First-principles data

crystal  system  theory  remark  result
an isolated pair of neutral Ne and Sc atoms  lowest electronic state found, classical scattering by the repulsive part of the potential, Ne striking Sc at rest, by laboratory energy  scalar-relativistic r2SCAN  not checked against measurements  Sn at 145 eV 160 eV Å²; Sn at 435 eV 255 eV Å²; Sn at 1449 eV 405 eV Å²; Sn at 4347 eV 504 eV Å²
Ar–Sn pair (neutral atoms, isolated)  classical trajectories on the repulsive branch of the lowest potential curve found, Ar impinging on stationary Sn, laboratory impact energy  scalar-relativistic r2SCAN  not checked against measurements  Sn at 134 eV 231 eV Å²; Sn at 401 eV 403 eV Å²; Sn at 1337 eV 696 eV Å²; Sn at 4010 eV 1020 eV Å²